Within MACE-MPA-0 (machine-learned potential), orthorhombic lanthanum scandate (#62) is found to have a formation energy per atom of -3.69 eV/atom.
Within DFT (r2SCAN), HfZrCSi (Pmc21) is found to have a formation energy per atom of -0.47 eV/atom.
tetragonal TiWO4 (#119) was studied in WC (remark: doubtful: it includes the strain energy of another functional's geometry), where its formation energy per atom equals -2.54 eV/atom.
An atomically thin sheet of monoclinic WNbS3Se (#8) (1 ML) was studied in PBE+D3(BJ), where its formation energy per atom equals -0.86 eV/atom.
Within MACE-MPA-0 (machine-learned potential), IrPtGe2 (Pmn21) is found to have a formation energy per atom of -0.42 eV/atom.
monoclinic VZnF5 (#15) was studied in SCAN (remark: doubtful: it includes the strain energy of another functional's geometry), where its formation energy per atom equals -2.92 eV/atom.
FeSi-type osmium monosilicide was studied in TPSS (remark: doubtful: it includes the strain energy of another functional's geometry), where its formation energy per atom equals -0.39 eV/atom. Experimentally, it has a formation enthalpy of -65.2 kJ/mol (298 K).
monoclinic MoHfW2S4Se4 (#6) was studied in optB86b-vdW (remark: doubtful: it includes the strain energy of another functional's geometry), where its formation energy per atom equals -0.89 eV/atom.
Within SevenNet-0 (machine-learned potential), monoclinic AlInYN3 (#8) is found to have a formation energy per atom of -0.91 eV/atom.
monoclinic GaIn3Te2Se2 (#5) was studied in MACE-MPA-0 (machine-learned potential), where its formation energy per atom equals -0.40 eV/atom.
rhombohedral Tl3AsS3 (#160) was studied in PET-OMat-S (machine-learned potential), where its formation energy per atom equals -0.32 eV/atom.
Within PET-MAD-S 1.6 (machine-learned potential), In4P3As (Cm) is found to have a formation energy per atom of -0.37 eV/atom.
An atomically thin sheet of monoclinic ordered Sb2Se0.5Te2.5 (#12) (1 ML) was studied in r²SCAN+D3(BJ), where its formation energy per atom equals -0.10 eV/atom.
A sheet of Zn2PI (R3m) (1 layer) was studied in PBE+D3(BJ), where its formation energy per atom equals -0.28 eV/atom.
Within PET-MAD-S 1.6 (machine-learned potential), Al4Ga2NP2As3 (Cm) is found to have a formation energy per atom of -0.54 eV/atom.
An atomically thin sheet of monoclinic ordered Sb2Se1.5Te1.5 (#6) (1 ML) was studied in PBE+D3(BJ), where its formation energy per atom equals -0.10 eV/atom.